We ran PBEsol+DMFT on a neutral V-on-Sr antisite in SrAlVO5 (C2/c) (32-atom cell) and found that its highest long-lived on-site d-electron moment in the paramagnetic (PM) phase is 2.951 Bohr magnetons and its max. d-shell μ_inst is 3.029 Bohr magnetons. When the V4Fe5Ga (101) surface (No. 123) (film thickness 8.4 Å) is calculated with PBEsol+DMFT, the highest long-lived on-site d-electron moment in the paramagnetic (PM) phase is 2.268 Bohr magnetons and the max. d-shell μ_inst is 2.620 Bohr magnetons. When the neutral Va_Pt defect (site 2 of 5) in WRhPt14 (No. 123) (simulation box of 32 atoms) is calculated with PBEsol+DMFT, the highest long-lived on-site d-electron moment in the paramagnetic (PM) phase is 0.257 Bohr magnetons and the max. d-shell μ_inst is 1.294 Bohr magnetons. We ran PBEsol+DMFT on the (11-20) surface of TiTaCN (R3m) (6.1 Å film) and found that its highest long-lived on-site d-electron moment in the paramagnetic (PM) phase is 0.144 Bohr magnetons, its max. d-shell μ_inst is 1.522 Bohr magnetons and its quasiparticle mass enhancement is 1.100. When Mn4Co8ZnIn3 (No. 221) is calculated with PBEsol+DMFT, the highest long-lived on-site d-electron moment in the paramagnetic (PM) phase is 3.543 Bohr magnetons and the max. d-shell μ_inst is 3.695 Bohr magnetons. We ran PBEsol+DMFT on NbPtSi (No. 62) and found that its highest long-lived on-site d-electron moment in the paramagnetic (PM) phase is 0.134 Bohr magnetons, its max. d-shell μ_inst is 1.742 Bohr magnetons and its quasiparticle mass enhancement is 1.098. When half-Heusler ZrPdGe is calculated with PBEsol+DMFT, the highest long-lived on-site d-electron moment in the paramagnetic (PM) phase is 0.000 Bohr magnetons and the max. d-shell μ_inst is 0.846 Bohr magnetons. When a sheet of MnS2 (P63mc) (1 layer) is calculated with PBEsol+DMFT, the highest long-lived on-site d-electron moment in the paramagnetic (PM) phase is 2.794 Bohr magnetons and the max. d-shell μ_inst is 3.089 Bohr magnetons. We ran PBEsol+DMFT on CrMo3Fe2 (No. 38) and found that its highest long-lived on-site d-electron moment in the paramagnetic (PM) phase is 1.607 Bohr magnetons and its max. d-shell μ_inst is 2.268 Bohr magnetons. We ran PBEsol+DMFT on the neutral Al_Y defect in YRhAl5 (No. 123) (simulation box of 56 atoms) and found that its highest long-lived on-site d-electron moment in the paramagnetic (PM) phase is 0.019 Bohr magnetons and its max. d-shell μ_inst is 1.097 Bohr magnetons. When the Co2Pt2NiAl (110) surface (No. 99) (film thickness 3.8 Å) is calculated with PBEsol+DMFT, the highest long-lived on-site d-electron moment in the paramagnetic (PM) phase is 1.887 Bohr magnetons and the max. d-shell μ_inst is 2.010 Bohr magnetons. When AlGaTiO5 (Cmc21) is calculated with PBEsol+DMFT, the highest long-lived on-site d-electron moment in the paramagnetic (PM) phase is 0.030 Bohr magnetons and the max. d-shell μ_inst is 1.164 Bohr magnetons. We ran PBEsol+DMFT on CrCo7 (No. 225) and found that its highest long-lived on-site d-electron moment in the paramagnetic (PM) phase is 1.064 Bohr magnetons and its max. d-shell μ_inst is 2.411 Bohr magnetons. When the DyMn2Ge2 (100) surface (No. 139) (film thickness 3.9 Å) is calculated with PBEsol+DMFT, the highest long-lived on-site d-electron moment in the paramagnetic (PM) phase is 3.095 Bohr magnetons and the max. d-shell μ_inst is 3.342 Bohr magnetons. We ran PBEsol+DMFT on the MnPd3Al4 (110) surface (No. 123) (film thickness 4.2 Å) and found that its highest long-lived on-site d-electron moment in the paramagnetic (PM) phase is 3.344 Bohr magnetons and its max. d-shell μ_inst is 3.517 Bohr magnetons. When the CoPt2Ni3 (10-10) surface (No. 164) (film thickness 4.6 Å) is calculated with PBEsol+DMFT, the highest long-lived on-site d-electron moment in the paramagnetic (PM) phase is 1.728 Bohr magnetons, the max. d-shell μ_inst is 1.994 Bohr magnetons and the quasiparticle mass enhancement is 3.664. We ran PBEsol+DMFT on Fe3Co5 (No. 99) and found that its highest long-lived on-site d-electron moment in the paramagnetic (PM) phase is 2.353 Bohr magnetons and its max. d-shell μ_inst is 2.646 Bohr magnetons. We ran PBEsol+DMFT on TiAl2 (No. 10) and found that its highest long-lived on-site d-electron moment in the paramagnetic (PM) phase is 0.113 Bohr magnetons, its max. d-shell μ_inst is 1.649 Bohr magnetons and its quasiparticle mass enhancement is 1.152. We ran PBEsol+DMFT on the neutral Va_Ir defect in RuIr3O8 (No. 148) (simulation box of 24 atoms) and found that its highest long-lived on-site d-electron moment in the paramagnetic (PM) phase is 0.372 Bohr magnetons and its max. d-shell μ_inst is 1.596 Bohr magnetons. When the neutral Va_La defect (next to 3 Rh) in La8Rh3Co (No. 166) (simulation box of 24 atoms) is calculated with PBEsol+DMFT, the highest long-lived on-site d-electron moment in the paramagnetic (PM) phase is 0.029 Bohr magnetons and the max. d-shell μ_inst is 1.404 Bohr magnetons. We ran PBEsol+DMFT on CoSeS (No. 198) and found that its highest long-lived on-site d-electron moment in the paramagnetic (PM) phase is 0.584 Bohr magnetons and its max. d-shell μ_inst is 1.470 Bohr magnetons. When Hf12Zn11CoN4 (No. 160) is calculated with PBEsol+DMFT, the highest long-lived on-site d-electron moment in the paramagnetic (PM) phase is 0.194 Bohr magnetons and the max. d-shell μ_inst is 1.452 Bohr magnetons. When the neutral Va_Cu defect (site 1 of 3) in CoNiCu3Al5 (No. 99) (simulation box of 40 atoms) is calculated with PBEsol+DMFT, the highest long-lived on-site d-electron moment in the paramagnetic (PM) phase is 0.327 Bohr magnetons and the max. d-shell μ_inst is 1.349 Bohr magnetons. We ran PBEsol+DMFT on Y2Co3Rh (No. 166) (remark: not the ground state) and found that its highest long-lived on-site d-electron moment in the paramagnetic (PM) phase is 0.399 Bohr magnetons, its max. d-shell μ_inst is 1.511 Bohr magnetons and its quasiparticle mass enhancement is 1.683. When the MgZr3Co2 (101) surface (No. 123) (film thickness 5.9 Å) is calculated with PBEsol+DMFT, the highest long-lived on-site d-electron moment in the paramagnetic (PM) phase is 0.173 Bohr magnetons, the max. d-shell μ_inst is 1.459 Bohr magnetons and the quasiparticle mass enhancement is 1.125. We ran PBEsol+DMFT on the (11-20) surface of SrPtPdO6 (P312) (10.4 Å film) and found that its highest long-lived on-site d-electron moment in the paramagnetic (PM) phase is 0.057 Bohr magnetons and its max. d-shell μ_inst is 1.161 Bohr magnetons. When the (010) surface of Nb2VSe4 (C2/m) (6.9 Å film) is calculated with PBEsol+DMFT (remark: not the ground state), the highest long-lived on-site d-electron moment in the paramagnetic (PM) phase is 2.985 Bohr magnetons and the max. d-shell μ_inst is 3.158 Bohr magnetons. When VNi2Zn3 (P4/mmm) is calculated with PBEsol+DMFT, the highest long-lived on-site d-electron moment in the paramagnetic (PM) phase is 0.681 Bohr magnetons, the max. d-shell μ_inst is 2.106 Bohr magnetons and the quasiparticle mass enhancement is 1.532. We ran PBEsol+DMFT on the (110) surface of CrMn2Co (P4/mmm) (4.0 Å film) and found that its highest long-lived on-site d-electron moment in the paramagnetic (PM) phase is 2.910 Bohr magnetons and its max. d-shell μ_inst is 3.263 Bohr magnetons. We ran PBEsol+DMFT on Hf2ZrNi4As4 (No. 121) and found that its highest long-lived on-site d-electron moment in the paramagnetic (PM) phase is 0.022 Bohr magnetons and its max. d-shell μ_inst is 0.992 Bohr magnetons. When Pd substituting for Ni (site 3 of 3) in Pt6Ni5P (Immm) (20% Pd) is calculated with PBEsol+DMFT, the highest long-lived on-site d-electron moment in the paramagnetic (PM) phase is 0.578 Bohr magnetons and the max. d-shell μ_inst is 1.060 Bohr magnetons. We ran PBEsol+DMFT on the La2Fe3 (10-10) surface (No. 164) (film thickness 10.5 Å) and found that its highest long-lived on-site d-electron moment in the paramagnetic (PM) phase is 1.588 Bohr magnetons and its max. d-shell μ_inst is 2.262 Bohr magnetons.